Computed values

1. BaSrMgBi2 in Cmc21: r2SCAN+rVV10 shifted to the HSE06 gap RI (long-wavelength limit) 3.27, electronic contribution to the dielectric constant 10.7, 589 nm refractive index 4.22, optical anisotropy Δn in the long-wavelength limit 0.058, birefringence (λ = 589 nm) 0.169, lowest photon energy with direct absorption coefficient α_dir ≥ 1 μm⁻¹ 1.01 eV
2. HfNiBC in P4/nmm, #129: r²SCAN interband part of Im ε(ω) at a photon energy of 0.5 eV 21, interband part of Im ε(ω) at a photon energy of 0.75 eV 14, interband part of Im ε(ω) at a photon energy of 1 eV 21, interband part of Im ε(ω) at a photon energy of 1.25 eV 26, interband part of Im ε(ω) at a photon energy of 1.5 eV 24, interband part of Im ε(ω) at a photon energy of 2 eV 15
3. C3H3AgN2O3S in P21/c: r2SCAN + SOC valence-band spin splitting Δ_v 0.00 meV, VB spin-splitting coefficient α 0.00 eV Å, spin splitting Δ_CB 0.00 meV, conduction band spin splitting parameter α_c 0.00 eV Å
4. CsRbTe₅ in Cm, #8: r2SCAN+rVV10 elastic tensor component C44 7.2 GPa, elastic tensor component C55 13.2 GPa, elastic tensor component C66 13.8 GPa, elastic tensor component C15 -5.3 GPa, elastic tensor component C25 -5.2 GPa, elastic tensor component C35 2.9 GPa
5. Ba₃Au₃In in C2/m, #12: r²SCAN resistivity–mean free path product along the worst axis 47.5 ×10⁻¹⁶ Ω m²
6. Sr₆AsN₂I₃ in C2/m, #12: r2SCAN+rVV10 splitting of the top two valence bands 0.00 eV
7. CaPtP in I4₁md, #109: r²SCAN calculated fundamental gap including spin–orbit effects 0.00 eV
8. Fe8Co in I4/mmm: r²SCAN interband part of Im ε(ω) at a photon energy of 0.5 eV 26, interband part of Im ε(ω) at a photon energy of 0.75 eV 17, interband part of Im ε(ω) at a photon energy of 1 eV 18, interband part of Im ε(ω) at a photon energy of 1.25 eV 19, interband part of Im ε(ω) at a photon energy of 1.5 eV 19, interband part of Im ε(ω) at a photon energy of 2 eV 19
9. La₄Ni₃Al₁₆ in P4/mmm, #123: r²SCAN 5d orbital population per La atom (occupied states) 2.9, E_F-referenced center of mass of the occupied La 5d partial DOS -2.65 eV, 4f orbital population per La atom (occupied states) 0.2, E_F-referenced center of mass of the occupied La 4f partial DOS -1.64 eV, 3d orbital population per Ni atom (occupied states) 8.9, E_F-referenced center of mass of the occupied Ni 3d partial DOS -2.53 eV
10. Ag9ZnGa2 in P4/mmm: r²SCAN N(E_F) 0.30 per eV per atom
11. SrZnTi2O6 in C2/c: r²SCAN band-gap shift per unit pressure 4.8 meV/GPa, calculated derivative of the band gap with respect to ln V -0.43 eV, calculated derivative of the smallest direct gap with respect to ln V -0.24 eV, modulus of hydrostatic compression 90.0 GPa
12. YPd6Cu6 in Immm: r²SCAN partial DOS of Y 4d states at E_F per eV and Y atom 0.31, partial DOS of Pd 4d states at E_F per eV and Pd atom 0.23, partial DOS of Cu 3d states at E_F per eV and Cu atom 0.11
13. CuSe₂Cl in P2₁/c, #14: r2SCAN+rVV10 ratio of bulk modulus to shear modulus 1.88, compressional wave velocity 2.93 km s⁻¹, transverse acoustic velocity 1.63 km s⁻¹, average sound speed v_avg 1.82 km s⁻¹, Debye temperature 190 K, lower limit of lattice thermal conductivity 0.42 W/(m K)
14. FrRbAg₂Te₂ in P3̄m1, #164: r2SCAN+rVV10 V_zz(Ag) 17.6 ×10²¹ V/m², η_Q(Ag) 0.00, V_zz(Te) -22.5 ×10²¹ V/m², η_Q(Te) 0.00
15. AcTaS4 in I41/amd: r2SCAN+rVV10 V_zz(S) 1.24 ×10²¹ V/m², η_Q(S) 0.71, magnitude of C_Q(S) 2.08 MHz, max. NQR freq. (S) 1.12 MHz
16. CuMg₂GaS₄ in I4̄2m, #121: r2SCAN shifted to the HSE06 gap ordinary refractive index at 589 nm 2.35, real part of the refractive index for E ∥ c at 589 nm 2.27